| compound | symmetry | system | functional | remark | result |
|---|---|---|---|---|---|
| Be<sub>12</sub>Fe | No. 139 | neutral iron antisite on the beryllium site (FeBe) (12-fold site), simulation box of 52 atoms | r²SCAN | - | mean outward shift of the defect site's first shell of neighbours 0.020 Å; largest shift of a host atom 0.138 Å |
| ZnCu<sub>3</sub>S<sub>4</sub> | No. 215 | - | DFT-LDA | doubtful | energy of mixing from ZnS and CuS in the F-43m structure 33.70 meV/atom |
| Cu<sub>3</sub>Zn | No. 139 | gold replacing copper (AuCu) (site 2 of 2), site fraction 1/24 | GGA-PBEsol | - | substitution energy -0.11 eV |
| RbNa<sub>2</sub>SbO<sub>4</sub> | No. 121 | (100) face, 11.9 Å thick film | HSE | - | mean distance to the nearest neighbour 2.096 Å; distance between the film's outermost nuclei 10.84 Å; shortest distance between two atoms 1.858 Å |
| La3IrNi2Zn3 | P-62m | (10-10) surface, 18.5 Å film | SevenNet-0 (machine-learned potential) | - | surface energy 0.80 J/m2 |
| Ti<sub>2</sub>VSi<sub>2</sub>Ge | No. 65 | - | vdW-DF2 | - | density of states within about 0.2 eV of the Fermi level 0.637 states/eV per atom |
| wolframite NiWO<sub>4</sub> | - | phosphorus replacing nickel (PNi), site fraction 1/4 | GGA-PBEsol | not the ground state | net spin moment of the cell 5 μB; largest spin moment on one atom 1.425 μB |
| CdZn<sub>2</sub>Se<sub>2</sub>Te | No. 156 | (11-20) face, 4.2 Å thick film | HISS+SOC | - | calculated band gap 3.37 eV |
| AgCuF3 | Pnma | (001) surface, 8.3 Å film | GGA-PBEsol | - | surface energy 0.27 J/m2 |
| Cs2CaCl2I2 | I4/mmm | (100) surface, 10.8 Å film | GAM | - | calculated band gap 3.58 eV |
| Na2AgTlF6 | R3 | neutral Tl vacancy, 40-atom cell, from the pure elements | PET-OMat-S (machine-learned potential) | - | formation energy 3.84 eV |
| Ti<sub>2</sub>Nb | No. 139 | (001) face, 8.7 Å thick film | DFT-LDA | - | work function 3.57 eV |
| SrRuCoAs<sub>2</sub> | No. 119 | - | r²SCAN | - | density of states within about 0.4 eV of the Fermi level 0.411 states/eV per atom |
| Mg<sub>2</sub>La<sub>3</sub>In | No. 12 | germanium replacing indium (GeIn), site fraction 1/4 | r²SCAN | - | substitution energy -0.42 eV |
| Hf<sub>3</sub>S<sub>3</sub>Se<sub>2</sub>Te | No. 156 | neutral selenium antisite on the tellurium site (SeTe), relative to the pure elements, supercell of 36 atoms | rVV10 | - | formation energy -0.83 eV |
| Ti<sub>3</sub>Nb<sub>3</sub>Ge<sub>4</sub> | No. 38 | neutral germanium monovacancy (VGe) (site 1 of 3), relative to the pure elements, supercell of 40 atoms | HSE | doubtful: it includes the strain energy of another functional's geometry | formation energy 3.41 eV |